Computed values

According to DFT (r2SCAN), Mn substituting for Ni at the (101) twin boundary in MnP-type NiSi (substituting for Ni 1.7 Å from the boundary plane, one solute atom per 1.01 nm²) (remark: not checked against measurements) has a ΔE$_{seg}$ from a substitutional site in bulk NiSi (negative = attractive) of 0.20 eV.